| compound | symmetry | theory | permittivity at 633 nm (ε1) | permittivity at 633 nm (ε2) |
|---|---|---|---|---|
| Ba2NiIrGa6 | R-3m | r2SCAN | 5.9 | 21 |
| SnGa6Zn2 | P4/mmm, tetragonal | r2SCAN | -52 | 25 |
| Pd2AgAu3 | Fddd | r2SCAN | -6.3 | 15 |
| GaY2CaN | P4/mmm, tetragonal | r2SCAN | 11 | 14 |
| Tc2YbO8 | P-3m1, trigonal | r2SCAN+rVV10 | 3.9 | 0.62 |
| WBa3N3 | P6_3/m, hexagonal | r2SCAN+rVV10 | 6.0 | 2.3 |
| Ca3GaAl3 | C2/m | r2SCAN | -0.02 | 18 |
| In2Pd5La | Immm, orthorhombic | r2SCAN | 3.5 | 20 |
| AlY2LiO | P4/mmm, tetragonal | r2SCAN | 1.4 | 15 |
| In2Rh3Ti2 | R-3m, rhombohedral | r2SCAN | 10 | 18 |
| InRhTi2 | P4/mmm, tetragonal | r2SCAN | 1.9 | 24 |
| WNb2Zr | P4/mmm, tetragonal | r2SCAN | -5.1 | 25 |
| LaMgNiGe2 | P4/nmm | r2SCAN | 4.3 | 20 |
| ZnMgCa | Cmcm, orthorhombic | r2SCAN | -16 | 12 |
| ZnSrC | C2/m, monoclinic | r2SCAN | -4.1 | 5.6 |
| HfNiP | Pnma | r2SCAN | 6.9 | 22 |